Calculated properties

Ta₃Al₅ (P4/mmm); PET-OMAD-S (machine-learned potential); stiffness matrix element C44 90.87 GPa; Poisson's ratio νH in the Hill approximation 0.275
TiAlO3 (R3c); MACE-MPA-0 (machine-learned potential); stiffness matrix element C44 74.78 GPa; Poisson's ratio νH in the Hill approximation 0.319; longitudinal sound velocity vl (polycrystalline) 8.487 km s⁻¹; polycrystalline shear wave velocity 4.375 km s⁻¹; θD from elastic constants 685.7 K
TaNbCN (P4/mmm); MACE-MPA-0 (machine-learned potential); stiffness matrix element C44 63.31 GPa; Poisson's ratio νH in the Hill approximation 0.350; longitudinal sound velocity vl (polycrystalline) 6.568 km s⁻¹; polycrystalline shear wave velocity 3.158 km s⁻¹; θD from elastic constants 474.3 K
RuPtAgAl (F4̄3m); GGA-PBEsol; stiffness matrix element C44 93.87 GPa; Poisson's ratio νH in the Hill approximation 0.376; longitudinal sound velocity vl (polycrystalline) 4.787 km s⁻¹; polycrystalline shear wave velocity 2.133 km s⁻¹; θD from elastic constants 293.2 K
WGeSi (I4mm); PET-OMat-S (machine-learned potential); stiffness matrix element C44 142.5 GPa; Poisson's ratio νH in the Hill approximation 0.205; longitudinal sound velocity vl (polycrystalline) 5.878 km s⁻¹; polycrystalline shear wave velocity 3.580 km s⁻¹; θD from elastic constants 482.6 K
Pb₃Si₃N₈ (P6̄); MACE-MPA-0 (machine-learned potential); stiffness matrix element C44 31.08 GPa; Poisson's ratio νH in the Hill approximation 0.277; longitudinal sound velocity vl (polycrystalline) 4.056 km s⁻¹; polycrystalline shear wave velocity 2.252 km s⁻¹; θD from elastic constants 306.7 K
Sr₃Ta₂SnO₉ (P4/mmm); MACE-MPA-0 (machine-learned potential); stiffness matrix element C44 55.49 GPa; Poisson's ratio νH in the Hill approximation 0.279; longitudinal sound velocity vl (polycrystalline) 5.739 km s⁻¹; polycrystalline shear wave velocity 3.180 km s⁻¹; θD from elastic constants 441.2 K
AlSr₂VO₆ (P4/mmm); PET-MAD-S 1.6 (machine-learned potential); stiffness matrix element C44 141.5 GPa; Poisson's ratio νH in the Hill approximation 0.220; longitudinal sound velocity vl (polycrystalline) 8.093 km s⁻¹; polycrystalline shear wave velocity 4.848 km s⁻¹; θD from elastic constants 718.0 K
PbSi₅Ge₆ (P3m1); PET-MAD-S 1.6 (machine-learned potential); stiffness matrix element C44 31.90 GPa; Poisson's ratio νH in the Hill approximation 0.266; longitudinal sound velocity vl (polycrystalline) 5.066 km s⁻¹; polycrystalline shear wave velocity 2.861 km s⁻¹; θD from elastic constants 333.5 K
FeMn₂CSn (P4/mmm); MACE-MPA-0 (machine-learned potential); stiffness matrix element C44 63.81 GPa
ordered Hf₀.₇₅Zr₀.₂₅Se₂ (P4̄2m); SevenNet-0+D3(BJ) (machine-learned potential); stiffness matrix element C44 6.91 GPa; Poisson's ratio νH in the Hill approximation 0.444; longitudinal sound velocity vl (polycrystalline) 4.010 km s⁻¹; polycrystalline shear wave velocity 1.275 km s⁻¹; θD from elastic constants 152.1 K
theta-TaN (P6̄m2); PET-OMat-S (machine-learned potential); stiffness matrix element C44 182.0 GPa